{"formula": "Hf₂Cr₄Zn₃C₃", "sg": "#15", "xc": "r2SCAN", "average Bader volume of Hf [Å3]": 13.6, "average Bader volume of Cr [Å3]": 10.2, "average Bader volume of Zn [Å3]": 16.6, "average Bader volume of C [Å3]": 10.6}
{"formula": "Zn2TaN3", "sg": "Cmc21", "xc": "r2SCAN", "average Bader volume of Zn [Å3]": 10.8, "average Bader volume of Ta [Å3]": 11.7, "average Bader volume of N [Å3]": 14.1}
{"formula": "ScMn2Al10", "sg": "Cmcm", "xc": "r2SCAN", "average Bader volume of Sc [Å3]": 12.4, "average Bader volume of Mn [Å3]": 23.6, "average Bader volume of Al [Å3]": 14.4}
{"formula": "C₄H₇NO₄", "sg": "#15", "xc": "r2SCAN+rVV10", "average Bader volume of C [Å3]": 6.1, "average Bader volume of H [Å3]": 3.6, "average Bader volume of O [Å3]": 16.0, "average Bader volume of N [Å3]": 12.3}
{"formula": "Ca₂Ni₃CuSb₄", "sg": "#115", "xc": "r2SCAN", "average Bader volume of Ca [Å3]": 14.4, "average Bader volume of Ni [Å3]": 16.4, "average Bader volume of Cu [Å3]": 15.8, "average Bader volume of Sb [Å3]": 26.7}
{"formula": "anti-Th3P4-type La₄Bi₃", "xc": "r2SCAN+rVV10", "average Bader volume of La [Å3]": 26.8, "average Bader volume of Bi [Å3]": 44.2}
{"formula": "LaIrAl₂", "sg": "#166", "xc": "r2SCAN", "average Bader volume of La [Å3]": 24.6, "average Bader volume of Ir [Å3]": 39.2, "average Bader volume of Al [Å3]": 11.1}
{"formula": "Ca₂Ag₃InSn₄", "sg": "#115", "xc": "r2SCAN", "average Bader volume of Ca [Å3]": 16.3, "average Bader volume of Ag [Å3]": 25.0, "average Bader volume of In [Å3]": 24.4, "average Bader volume of Sn [Å3]": 29.7}
{"formula": "NbPd4Au3", "sg": "I4/mmm", "xc": "r2SCAN", "average Bader volume of Nb [Å3]": 12.6, "average Bader volume of Pd [Å3]": 15.7, "average Bader volume of Au [Å3]": 17.9}
{"formula": "LaAg₂As₂", "sg": "#139", "xc": "r2SCAN", "average Bader volume of La [Å3]": 22.8, "average Bader volume of Ag [Å3]": 19.1, "average Bader volume of As [Å3]": 23.6}
{"formula": "Hf₂AuN", "sg": "#63", "xc": "r2SCAN", "average Bader volume of Hf [Å3]": 13.5, "average Bader volume of Au [Å3]": 23.2, "average Bader volume of N [Å3]": 11.8}
{"formula": "Sr₃Zn₂Ge₃", "sg": "#63", "xc": "r2SCAN", "average Bader volume of Sr [Å3]": 20.2, "average Bader volume of Zn [Å3]": 20.0, "average Bader volume of Ge [Å3]": 31.2}
{"formula": "Be₂PtBr₈", "sg": "#12", "xc": "r2SCAN+rVV10", "average Bader volume of Be [Å3]": 2.1, "average Bader volume of Pt [Å3]": 16.4, "average Bader volume of Br [Å3]": 33.9}
{"formula": "Ga2SnTe4", "sg": "Cccm", "xc": "r2SCAN+rVV10", "average Bader volume of Ga [Å3]": 16.5, "average Bader volume of Sn [Å3]": 26.8, "average Bader volume of Te [Å3]": 38.6}
{"formula": "K2Fe2O(C2O4)2Cl2·4H2O", "sg": "Fdd2", "xc": "r2SCAN+U+rVV10", "average Bader volume of K [Å3]": 19.6, "average Bader volume of Fe [Å3]": 8.2, "average Bader volume of H [Å3]": 2.3, "average Bader volume of C [Å3]": 5.0, "average Bader volume of O [Å3]": 16.9, "average Bader volume of Cl [Å3]": 29.5}
{"formula": "CaPdTeO₆", "sg": "#163", "xc": "r2SCAN", "average Bader volume of Ca [Å3]": 12.3, "average Bader volume of Pd [Å3]": 10.9, "average Bader volume of Te [Å3]": 8.6, "average Bader volume of O [Å3]": 14.1}